Computed values

Crystal, Method, Remark, Result
non-crystalline Al0.5Ta0.3Mg0.2O1.7, r2SCAN, a learned potential made the glass, εs 12.7
amorphous Si47Al38B15 oxide, r2SCAN+rVV10, a learned potential made the glass, material density 2.364 g cm⁻³; elastic modulus 73.1 GPa; mean coordination of the cations 3.92; mean nearest-neighbour bond distance 1.657 angstrom; energy of formation from the elements -2.95 eV/atom
non-crystalline In0.78Mg0.22Ox, r2SCAN with HSE06's shift, a learned potential made the glass, n at 633 nm 2.086
non-crystalline Zr0.69Al0.18Ta0.13O1.98, r2SCAN, a learned potential made the glass, εs 20.8
non-crystalline hafnium lanthanum aluminum oxynitride (Hf0.67La0.22Al0.11O0.88N0.637), r2SCAN with HSE06's shift, a learned potential made the glass, calculated Tauc optical gap 3.30 eV; n at 633 nm 2.325
non-crystalline Ta0.4Zr0.39La0.21O2.1, r2SCAN+rVV10, a learned potential made the glass, material density 6.735 g cm⁻³; elastic modulus 106 GPa; mean coordination of the cations 6.34; mean nearest-neighbour bond distance 2.163 angstrom; energy of formation from the elements -3.44 eV/atom
non-crystalline hafnium lanthanum silicon oxynitride (Hf0.7La0.23Si0.07O0.884N0.667), r2SCAN with HSE06's shift, a learned potential made the glass, calculated Tauc optical gap 3.39 eV; n at 633 nm 2.342
non-crystalline ZnSnInOx (Zn:Sn:In = 51:25:24), r2SCAN with HSE06's shift, a learned potential made the glass, n at 633 nm 2.094
non-crystalline Ti0.67Nb0.25Si0.08O2.12, r2SCAN+rVV10, a learned potential made the glass, material density 3.972 g cm⁻³; elastic modulus 98.7 GPa; mean coordination of the cations 5.52; mean nearest-neighbour bond distance 1.933 angstrom; energy of formation from the elements -3.12 eV/atom
non-crystalline Hf0.37Zr0.36Y0.27O1.86, r2SCAN+rVV10, a learned potential made the glass, material density 6.823 g cm⁻³; elastic modulus 134 GPa; mean coordination of the cations 6.49; mean nearest-neighbour bond distance 2.172 angstrom; energy of formation from the elements -3.74 eV/atom
amorphous Ti40Zn27Ge18Ta15 oxide, r2SCAN with HSE06's shift, a learned potential made the glass, calculated Tauc optical gap 4.30 eV; n at 633 nm 2.128
amorphous Si75La25 oxide, r2SCAN+rVV10, a learned potential made the glass, material density 3.470 g cm⁻³; elastic modulus 66.9 GPa; mean coordination of the cations 4.67; mean nearest-neighbour bond distance 1.943 angstrom; energy of formation from the elements -3.18 eV/atom